Calculated properties

Crystal & Symmetry & Case & Functional & Remark & Result \\
\hline
CaBr$_2$·6H$_2$O & #150 & N$_{O}$ center, 3e site at (0.3, 0, 0), most favorable growth conditions for the defect & r²SCAN+rVV10 with HSE06 band edges & - & formation energy with Fermi level in mid gap 2.07 eV \\
alpha-GaN & - & Sn$_{Ga}$-O$_{N}$ complex & r2SCAN meta-GGA & - & binding energy (positive if they attract) (O_N(+1) + Sn_Ga(+1) → O_N–Sn_Ga(+2)) -0.70 eV \\
Cd3BeS4 & I-42m & Be vacancy, in the growth that favours it most & r²SCAN with HSE06 band edges & further charges may be stable & formation energy with Fermi level in mid gap 1.96 eV \\
BaSi$_6$N$_8$ & #44 & (0 1 0) facet, terminated by 2 N, with N beneath & r2SCAN meta-GGA & - & filled surface states above valence top 0.42 eV; empty surface states below conduction bottom 0.80 eV; tensile surface stress averaged over directions -0.8 N/m \\
PaC$_2$ & #139 & (1 1 0) facet, PaC$_2$-terminated, with PaC$_2$ beneath & r2SCAN meta-GGA & - & surface energy 1.25 J/m² \\
CuAu-ordered AlCuS$_2$ & - & Al$_{Cu}$ center & HSE06 hybrid DFT & further charges may be stable & transition level above valence band (+2/0) 1.78 eV; transition level below conduction band (+2/0) 0.98 eV \\
α-Al$_2$O$_3$ & - & H$_{O}$ center & r²SCAN with HSE06 band edges & further charges may be stable & zero phonon line (hole capture at charge 0) 7.04 eV; relaxation energy (hole capture at charge 0) 1.96 eV; mean phonon energy (hole capture at charge 0) 113 meV; lower bound on the Huang Rhys factor (hole capture at charge 0) 17.4; classical barrier to nonradiative capture (hole capture at charge 0) 3.30 eV; emission peak if radiative (hole capture at charge 0) 5.08 eV \\
TlCs$_4$SbCl$_{12}$ & #141 & (1 0 1) facet, terminated by Cl (out of TlCl$_4$), with half a layer of Cl, SbCl$_2$ (out of SbCl$_3$) and Cl beneath, from the bulk band edges & HSE06 hybrid DFT & - & ionization potential 7.49 eV \\